{"compound": "α-cristobalite SiO2(101) surface with 4.9 single silanol groups per nm²", "system": "band of the O-H stretch of OH bonded to Si (one mode per cell) at the reacting site before the step In-O-H* + HfCl4 → In-O-HfCl3* + HCl (earlier: InMe3 binds at O-H and loses Me as CH4, then H2O replaces the grafted group's Me with OH, releasing CH4 (twice)), A_cell = 1.6 nm²", "method": "rev-vdW-DF2", "remark": "not checked against measurements", "out-of-plane IR intensity per cell [km/mol]": 2.9}